Ag₃Pd/Pd(111) under −1% strain at 300 °C and 2 Pa was studied in our DFT code (PBE), where its lowest energy of exchange with the subsurface layer equals 0.13 eV, its energy barrier for O + H equals 0.73 eV and its log10 t_clean (t_clean in seconds) equals -2.74.

Within RPBE, a layer of Pd₃Ag on the (111) face of rhodium (strain +2%, temperature 180 °C) is found to have a lowest energy of exchange with the subsurface layer of 0.78 eV and an E_ads(CO) of -1.26 eV.

Within VASP (RPBE), Au(111), 95 °C, 100 Pa is found to have a lowest energy of exchange with the subsurface layer of 0.00 eV, an energy barrier for O + H of 0.70 eV, an energy barrier for the OH + H reaction of 0.22 eV and a log10 t_clean (t_clean in seconds) of 10.1.

Within RPBE, the −2%-strained Pt/Rh(111) surface at 10000 Pa and 250 °C is found to have a lowest energy of exchange with the subsurface layer of 0.46 eV, an energy barrier for O + H of 0.78 eV and an energy barrier for the OH + H reaction of 0.21 eV.

Within our DFT code (PBE), a layer of Pt₃Zn on the (0001) face of ruthenium (strain +2%, temperature 120 °C) is found to have a lowest energy of exchange with the subsurface layer of 1.15 eV, a M–CO stretching frequency of atop CO of 469 cm⁻¹ and a stretching frequency ν(C–O) for top-site CO of 2056 cm⁻¹.

the Ru(0001)-supported Pt₃Ru overlayer (strain +2%) was studied in our DFT code (PBE), where its lowest energy of exchange with the subsurface layer equals 0.74 eV, its upward shift of OH from the scaling line equals -0.18 eV, its oxygen reduction overvoltage equals 1.32 V and its hydrogen evolution reaction (HER) overpotential equals 0.13 V.

Within our DFT code (PBE), Cu₃Ga/Cu(111) under −1% strain at 150 °C and 10000 Pa is found to have a lowest energy of exchange with the subsurface layer of 0.35 eV, an energy barrier for O + H of 0.96 eV and a log10 t_clean (t_clean in seconds) of 3.45.

the Pt/Ni/Ru(0001) surface (T = 200 °C) was studied in RPBE, where its lowest energy of exchange with the subsurface layer equals 0.44 eV.